the aqueous cleavage of the Si-O bond of Si(OH)2-O in the ring Si(OH)2O(SiH2O)2 (a cluster model of strained SiO2) by HF with HCl, 3 further explicit waters, etchant at 1 mol/L, its parts already together, an alternative to the lowest path found, associative path by LC-ωPBE-D3(BJ)/SMD//B3LYP-D4 (remark: this method missed its lab check) → Gibbs free energy of activation ΔG‡ at 25 °C for the greatest climb from the reactants or any previously reached minimum 66.6 kJ/mol
water-phase oxidation of Si-H in the SiGe model cluster Si(GeH<sub>3</sub>)<sub>3</sub>-H by H<sub>2</sub>O<sub>2</sub> with the F⁻ anion, microsolvated by 3 additional waters, 1 M etchant with its components preassociated, oxidation via a stepwise route by ωB97M-V/SMD//B3LYP-D4 (remark: this method missed its lab check) → Gibbs free energy of activation ΔG‡ at 25 °C for the greatest climb from the reactants or any previously reached minimum 132.7 kJ/mol, log₁₀(k<sub>TST</sub>/s⁻¹) per bond (25 °C, [preassociated etchant] = 1 M) -10.5
GeH(OH)<sub>2</sub>-GeH<sub>3</sub>/H2O etch reaction (germanium cluster model, Ge-Ge bond breaking, H<sub>3</sub>PO<sub>4</sub>-assisted, aqueous), direct reaction in 1 M etchant without forming an adduct, 3 extra explicit solvent waters by ωB97M-V/C-PCM//B3LYP-D4 (remark: this method missed its lab check; ωB97M-V's barriers for Ge and SiGe are far above those from measured etch rates) → Gibbs free energy of activation ΔG‡ at 25 °C for the greatest climb from the reactants or any previously reached minimum 154.0 kJ/mol, per-bond log10 TST rate (rate in s⁻¹) for 1 M etchant at T = 25 °C -14.2
aqueous-phase oxidation of the Si-Si bond of SiF<sub>3</sub>-Si(SiH<sub>3</sub>)(GeH<sub>3</sub>)<sub>2</sub> (SiGe cluster model) by HO<sub>2</sub>⁻, microsolvated by 3 additional H2O, etchant at 1 M, multistep oxidative route, not the lowest identified by ωB97M-V/C-PCM//B3LYP-D4 (remark: this method missed its lab check; rough, as a constrained structure stands in for a saddle) → Gibbs free energy of activation ΔG‡ at 25 °C for the greatest climb from the reactants or any previously reached minimum 56.4 kJ/mol
the aqueous cleavage of the Si-N bond of SiCl(OH)2-NHSiH3 (a cluster model of nitride with leftover Cl) by two HF, 3 further explicit waters, etchant at 1 mol/L, its parts already together, associative path by ωB97M-V/C-PCM//B3LYP-D4 (remark: this method missed its lab check; ωB97M-V's Si-N barriers are far below those from measured etch rates) → Gibbs free energy of activation ΔG‡ at 25 °C for the greatest climb from the reactants or any previously reached minimum 57.4 kJ/mol, log₁₀(k<sub>TST</sub>/s⁻¹) per bond (25 °C, [preassociated etchant] = 1 M) 2.7
Si-C oxidation in Si(OH)<sub>2</sub>F-CH<sub>3</sub> (carbon-doped oxide low-k cluster model) by H<sub>2</sub>O<sub>2</sub> with F⁻, aqueous, microsolvated by 3 additional waters, 1 M etchant with its components preassociated, oxidation via a stepwise route by PBE0-D3(BJ)/SMD//B3LYP-D4 (remark: this method missed its lab check) → Gibbs free energy of activation ΔG‡ at 25 °C for the greatest climb from the reactants or any previously reached minimum 129.1 kJ/mol, log₁₀(k<sub>TST</sub>/s⁻¹) per bond (25 °C, [preassociated etchant] = 1 M) -9.8
aqueous cleavage of the Si-O bond of the silicon oxynitride cluster model Si(NH<sub>2</sub>)<sub>3</sub>-OSiH<sub>3</sub> by HF with HCl, associative mechanism, not the lowest pathway located, 3 additional explicit waters, preformed etchant complex at 1 mol/L by r2SCAN-D4/SMD//B3LYP-D4 (remark: this method missed its lab check) → Gibbs free energy of activation ΔG‡ at 25 °C for the greatest climb from the reactants or any previously reached minimum 98.9 kJ/mol
aqueous-phase rupture of the Si-H bond of the Si model Si(SiH<sub>3</sub>)F<sub>2</sub>-H by F⁻ accompanied by NH<sub>4</sub>⁺, associative mechanism, not the lowest pathway located, 3 additional explicit waters, preformed etchant complex at 1 mol/L by ωB97M-V/SMD//B3LYP-D4 (remark: this method missed its lab check; rough, as a constrained structure stands in for a saddle) → Gibbs free energy of activation ΔG‡ at 25 °C for the greatest climb from the reactants or any previously reached minimum 90.9 kJ/mol
aqueous oxidation of the Si-Si bond of SiF3-SiH2PH2 (a cluster model of phosphorus-doped silicon) by H2O2, 3 more waters included explicitly, 1 mol dm⁻³ etchant, oxidation proceeds stepwise by LC-ωPBE-D3(BJ)/SMD//B3LYP-D4 (remark: this method missed its lab check) → Gibbs free energy of activation ΔG‡ at 25 °C for the greatest climb from the reactants or any previously reached minimum 74.6 kJ/mol, per-bond log10 TST rate (rate in s⁻¹) for 1 M etchant at T = 25 °C -0.3
the aqueous cleavage of the Ge-H bond of Ge(SiH3)3-H (a cluster model of SiGe) by water (helped by H3PO4), 3 further explicit waters, etchant at 1 mol/L, direct path with no adduct by PBE0-D3(BJ)/SMD//B3LYP-D4 (remark: this method missed its lab check; ωB97M-V's barriers for Ge and SiGe are far above those from measured etch rates) → Gibbs free energy of activation ΔG‡ at 25 °C for the greatest climb from the reactants or any previously reached minimum 147.5 kJ/mol, per-bond log10 TST rate (rate in s⁻¹) for 1 M etchant at T = 25 °C -13.1
Ga-N bond breaking by HCl(aq) in GaN modeled as a Ga(OH)F(H<sub>2</sub>O)-NHGa(OH)<sub>2</sub>(H<sub>2</sub>O) cluster, 3 additional explicit water molecules, 1 M preassociated etchant, incoming ligand binds to the metal first by ωB97M-V/SMD//B3LYP-D4 (remark: this method missed its lab check; the metal has fewer neighbors than in many solids, so may react far more easily than its film; the metal may hold too few waters; ωB97M-V's barriers on metals are below measured ones; forms with a further bridge, which can be much lower, were left out) → Gibbs free energy of activation ΔG‡ at 25 °C for the greatest climb from the reactants or any previously reached minimum 55.3 kJ/mol, log₁₀(k<sub>TST</sub>/s⁻¹) per bond (25 °C, [preassociated etchant] = 1 M) 3.1
H<sub>3</sub>O⁺-mediated W–O bond hydrolysis in WO<sub>2</sub>(OH)–OWO<sub>2</sub>OH (WO<sub>3</sub> cluster model) in aqueous solution, hydrolytic pathway, 1 M etchant, 4 added explicit waters by r2SCAN-D4/SMD//B3LYP-D4 (remark: this method missed its lab check; the vibrations don't confirm a saddle; the metal has fewer neighbors than in many solids, so may react far more easily than its film; the metal may hold too few waters; ωB97M-V's barriers on metals are below measured ones; forms with a further bridge, which can be much lower, were left out) → Gibbs free energy of activation ΔG‡ at 25 °C for the greatest climb from the reactants or any previously reached minimum 43.1 kJ/mol, per-bond log10 TST rate (rate in s⁻¹) for 1 M etchant at T = 25 °C 5.2
W-O bond breaking by H<sub>3</sub>PO<sub>4</sub>(aq) in WO<sub>3</sub> modeled as a WO<sub>2</sub>(OH)-OWO<sub>2</sub>OH cluster, +2 explicit H₂O, c(etchant) = 1 mol/L, metal first coordinates the entering group, alternative to the most favorable path found by ωB97M-V/C-PCM//B3LYP-D4 (remark: this method missed its lab check; rough, as a constrained structure stands in for a saddle; the metal has fewer neighbors than in many solids, so may react far more easily than its film; the metal may hold too few waters; ωB97M-V's barriers on metals are below measured ones; forms with a further bridge, which can be much lower, were left out) → Gibbs free energy of activation ΔG‡ at 25 °C for the greatest climb from the reactants or any previously reached minimum 79.5 kJ/mol
the aqueous cleavage of the Si-N bond of Si(NH2)(OH)2-NH2 (a cluster model of silicon nitride) by HF2⁻ with NH4⁺, 3 further explicit waters, etchant at 1 mol/L, its parts already together, an alternative to the lowest path found, associative path by PBE0-D3(BJ)/SMD//B3LYP-D4 (remark: this method missed its lab check; ωB97M-V's Si-N barriers are far below those from measured etch rates) → Gibbs free energy of activation ΔG‡ at 25 °C for the greatest climb from the reactants or any previously reached minimum 32.6 kJ/mol
aqueous silicon–carbon bond hydrolysis facilitated by 1,2-diaminoethane in the Si(OSiH<sub>3</sub>)<sub>2</sub>(OH)–CH<sub>3</sub> cluster representing a low-κ organosilicate, 3 additional explicit H₂O, etchant at 1 mol L⁻¹, associative reaction path by r2SCAN-D4/SMD//B3LYP-D4 (remark: this method missed its lab check) → Gibbs free energy of activation ΔG‡ at 25 °C for the greatest climb from the reactants or any previously reached minimum 143.4 kJ/mol, per-bond log10 TST rate (rate in s⁻¹) for 1 M etchant at T = 25 °C -12.3
cleavage of the indium-nitrogen (In-N) bond of the InN model cluster InF<sub>2</sub>(H<sub>2</sub>O)-NHIn(OH)<sub>2</sub>(H<sub>2</sub>O) by H<sub>2</sub>O<sub>2</sub> in water, the O-O bond of H<sub>2</sub>O<sub>2</sub> remaining whole, +3 explicit H₂O, c(etchant) = 1 mol/L, metal first coordinates the entering group, alternative to the most favorable path found by ωB97M-V/C-PCM//B3LYP-D4 (remark: this method missed its lab check; the metal has fewer neighbors than in many solids, so may react far more easily than its film; the metal may hold too few waters; ωB97M-V's barriers on metals are below measured ones; forms with a further bridge, which can be much lower, were left out) → Gibbs free energy of activation ΔG‡ at 25 °C for the greatest climb from the reactants or any previously reached minimum 73.8 kJ/mol
aqueous silicon–carbon bond hydrolysis facilitated by 1,2-diaminoethane in the Si(OSiH<sub>3</sub>)(OH)<sub>2</sub>–CH<sub>3</sub> cluster representing a low-κ organosilicate, 3 additional explicit H₂O, etchant at 1 mol L⁻¹, associative reaction path by PBE0-D3(BJ)/SMD//B3LYP-D4 (remark: this method missed its lab check) → Gibbs free energy of activation ΔG‡ at 25 °C for the greatest climb from the reactants or any previously reached minimum 147.8 kJ/mol, per-bond log10 TST rate (rate in s⁻¹) for 1 M etchant at T = 25 °C -13.1
Ge–O bond cleavage by HF in the germanium silicate cluster model GeF<sub>3</sub>-OSi(OH)<sub>3</sub> in aqueous solution, with 3 extra explicit water molecules and 1 M etchant, via an associative route other than the lowest route identified by PBE0-D3(BJ)/SMD//B3LYP-D4 (remark: this method missed its lab check; rough, as a constrained structure stands in for a saddle) → Gibbs free energy of activation ΔG‡ at 25 °C for the greatest climb from the reactants or any previously reached minimum 46.5 kJ/mol
oxidation of the Ge–Si bond in the SiGe cluster model GeH<sub>2</sub>(OH)-SiH<sub>3</sub> by ClO⁻ in water, 3 more waters included explicitly, 1 mol dm⁻³ etchant, oxidation proceeds stepwise by r2SCAN-D4/SMD//B3LYP-D4 (remark: this method missed its lab check; only the oxidant's O transfer was searched, and its Cl transfer may be much faster; ωB97M-V's barriers for Ge and SiGe are far above those from measured etch rates) → Gibbs free energy of activation ΔG‡ at 25 °C for the greatest climb from the reactants or any previously reached minimum 43.8 kJ/mol, per-bond log10 TST rate (rate in s⁻¹) for 1 M etchant at T = 25 °C 5.1
Si-O bond breaking by H<sub>3</sub>PO<sub>4</sub>(aq) in SiO<sub>2</sub> modeled as a Si(OSiH<sub>3</sub>)F<sub>2</sub>-OSiH<sub>3</sub> cluster, 1 M etchant, no further explicit water, associative pathway, an alternative to the lowest one found by ωB97M-V/C-PCM//B3LYP-D4 (remark: this method missed its lab check) → Gibbs free energy of activation ΔG‡ at 25 °C for the greatest climb from the reactants or any previously reached minimum 62.9 kJ/mol
Si–N bond scission by aqueous HF/HCl in the SiN_x model cluster Si(NH<sub>2</sub>)(OH)<sub>2</sub>-NHSiH<sub>3</sub>, 3 additional explicit water molecules, 1 M preassociated etchant, associative pathway by ωB97M-V/C-PCM//B3LYP-D4 (remark: this method missed its lab check; probably overstates the barrier, as another protonated group would leave first; rough, as its top isn't a saddle; ωB97M-V's Si-N barriers are far below those from measured etch rates) → Gibbs free energy of activation ΔG‡ at 25 °C for the greatest climb from the reactants or any previously reached minimum 21.8 kJ/mol, log₁₀(k<sub>TST</sub>/s⁻¹) per bond (25 °C, [preassociated etchant] = 1 M) 9.0
the aqueous cleavage of the Si-H bond of SiH2(GeH3)-H (a cluster model of SiGe) by F⁻ with NH4⁺, 3 further explicit waters, etchant at 1 mol/L, its parts already together, associative path by PBE0-D3(BJ)/SMD//B3LYP-D4 (remark: this method missed its lab check) → Gibbs free energy of activation ΔG‡ at 25 °C for the greatest climb from the reactants or any previously reached minimum 89.6 kJ/mol, log₁₀(k<sub>TST</sub>/s⁻¹) per bond (25 °C, [preassociated etchant] = 1 M) -2.9
In-As bond breaking by HF(aq) in InAs modeled as an In(OH)<sub>2</sub>(H<sub>2</sub>O)-AsH<sub>2</sub> cluster, 6 additional explicit H₂O, etchant at 1 mol L⁻¹, path starting with binding of the new group at the metal center by ωB97M-V/C-PCM//B3LYP-D4 (remark: this method missed its lab check; the metal has fewer neighbors than in many solids, so may react far more easily than its film; the metal may hold too few waters; ωB97M-V's barriers on metals are below measured ones) → activation free energy at 25 °C (largest rise from the reactants or any earlier minimum, on or off the pathway) 114.5 kJ/mol, per-bond log10 TST rate (rate in s⁻¹) for 1 M etchant at T = 25 °C -7.3
aqueous cleavage of the Si-H bond of SiH(NH2)2-H (a cluster model of hydrogen-rich nitride or polysilazane) by F⁻, 3 additional explicit H₂O, etchant at 1 mol L⁻¹, associative reaction path by DLPNO-CCSD(T)/CBS//B3LYP-D4 plus ωB97M-V/SMD solvation (remark: this method missed its lab check) → Gibbs free energy of activation ΔG‡ at 25 °C for the greatest climb from the reactants or any previously reached minimum 95.0 kJ/mol, per-bond log10 TST rate (rate in s⁻¹) for 1 M etchant at T = 25 °C -3.8
cleavage of the Ti-N bond by aqueous Cl⁻ in the Ti(OH)<sub>3</sub>-NHTi(OH)<sub>3</sub> cluster model of an oxidized Ti nitride surface, 3 additional explicit H₂O, etchant at 1 mol L⁻¹, path starting with binding of the new group at the metal center by ωB97M-V/SMD//B3LYP-D4 (remark: this method missed its lab check; the metal has fewer neighbors than in many solids, so may react far more easily than its film; the metal may hold too few waters; ωB97M-V's barriers on metals are below measured ones; forms with a further bridge, which can be much lower, were left out) → Gibbs free energy of activation ΔG‡ at 25 °C for the greatest climb from the reactants or any previously reached minimum 33.0 kJ/mol, per-bond log10 TST rate (rate in s⁻¹) for 1 M etchant at T = 25 °C 7.0
H<sub>3</sub>O⁺-mediated Si–Ge bond hydrolysis in SiH<sub>3</sub>–GeH<sub>3</sub> (SiGe cluster model) in aqueous solution, direct reaction in 1 M etchant without forming an adduct, 3 extra explicit solvent waters by LC-ωPBE-D3(BJ)/SMD//B3LYP-D4 (remark: this method missed its lab check; probably too high, as the hydronium must stay beside the bond; ωB97M-V's barriers for Ge and SiGe are far above those from measured etch rates) → Gibbs free energy of activation ΔG‡ at 25 °C for the greatest climb from the reactants or any previously reached minimum 171.7 kJ/mol, per-bond log10 TST rate (rate in s⁻¹) for 1 M etchant at T = 25 °C -17.3
Si-C bond-breaking step in wet etching of low-k SiCOH (modeled by the Si(CH<sub>3</sub>)(OH)<sub>2</sub>-CH<sub>3</sub> cluster) by aqueous HF<sub>2</sub>⁻, cluster + 3 explicit waters, 1 mol dm⁻³ etchant, competing non-lowest path, dissociative by ωB97M-V/C-PCM//B3LYP-D4 (remark: this method missed its lab check; rough, as a constrained structure stands in for a saddle) → Gibbs free energy of activation ΔG‡ at 25 °C for the greatest climb from the reactants or any previously reached minimum 182.7 kJ/mol
aqueous Ge-Si scission with OH⁻ as the etching species (Ge(SiH<sub>3</sub>)(OH)F-SiH<sub>3</sub> cluster for SiGe), 3 additional explicit H₂O, etchant at 1 mol L⁻¹, associative reaction path by ωB97M-V/SMD//B3LYP-D4 (remark: this method missed its lab check; ωB97M-V's barriers for Ge and SiGe are far above those from measured etch rates) → Gibbs free energy of activation ΔG‡ at 25 °C for the greatest climb from the reactants or any previously reached minimum 88.7 kJ/mol, per-bond log10 TST rate (rate in s⁻¹) for 1 M etchant at T = 25 °C -2.7, decimal logarithm of the second-order Eyring rate coefficient per bond in dm³ mol⁻¹ s⁻¹ at 25 °C and infinite dilution 0.2
the aqueous cleavage of the Ge-N bond of GeF3-NHGe(OH)3 (a cluster model of the oxidised surface of a nitride of Ge) by acid hydrolysis with H3O⁺, 3 further explicit waters, etchant at 1 mol/L, associative path by PBE0-D3(BJ)/SMD//B3LYP-D4 (remark: this method missed its lab check; probably too high, as the hydronium must stay beside the bond) → activation free energy at 25 °C (largest rise from the reactants or any earlier minimum, on or off the pathway) 49.9 kJ/mol, per-bond log10 TST rate (rate in s⁻¹) for 1 M etchant at T = 25 °C 4.0
the aqueous cleavage of the Ge-Ge bond of Ge(GeH3)(OH)2-GeH3 (a cluster model of germanium) by HF, 1 further explicit water, etchant at 1 mol/L, direct path with no adduct by r2SCAN-D4/SMD//B3LYP-D4 (remark: this method missed its lab check; ωB97M-V's barriers for Ge and SiGe are far above those from measured etch rates) → Gibbs free energy of activation ΔG‡ at 25 °C for the greatest climb from the reactants or any previously reached minimum 166.6 kJ/mol, per-bond log10 TST rate (rate in s⁻¹) for 1 M etchant at T = 25 °C -16.4
rupture of the silicon–silicon bond in a Si(SiH<sub>3</sub>)<sub>3</sub>-SiH<sub>3</sub> cluster representing silicon by HF together with H<sub>3</sub>O⁺ in aqueous medium, with 3 extra waters treated explicitly, 1 mol L⁻¹ preassembled etchant, direct pathway involving no adduct by ωB97M-V/SMD//B3LYP-D4 (remark: this method missed its lab check) → Gibbs free energy of activation ΔG‡ at 25 °C for the greatest climb from the reactants or any previously reached minimum 170.5 kJ/mol, log₁₀(k<sub>TST</sub>/s⁻¹) per bond (25 °C, [preassociated etchant] = 1 M) -17.1
aqueous cleavage of the Hf-O bond in Hf(OH)<sub>3</sub>-OAl(OH)<sub>2</sub>(H<sub>2</sub>O) (cluster model of doped or mixed HfO<sub>2</sub>) by OH⁻, hydrolytic pathway, 1 M etchant, 3 added explicit waters by PBE0-D3(BJ)/SMD//B3LYP-D4 (remark: this method missed its lab check; the metal has fewer neighbors than in many solids, so may react far more easily than its film; the metal may hold too few waters; ωB97M-V's barriers on metals are below measured ones; forms with a further bridge, which can be much lower, were left out) → Gibbs free energy of activation ΔG‡ at 25 °C for the greatest climb from the reactants or any previously reached minimum 46.6 kJ/mol, per-bond log10 TST rate (rate in s⁻¹) for 1 M etchant at T = 25 °C 4.6